Simulation summary

The mean line of the regular Ga atoms inside the GaAs in a stack of pseudomorphic AlAs/GaAs(001) was studied in HSE06 ΔSCF (remark: one small model of the interface), where its Ga 2p binding-energy shift from gaseous GaCl3, with the solid referenced to the VBM of GaAs and the gas to the vacuum level equals -9.66 eV.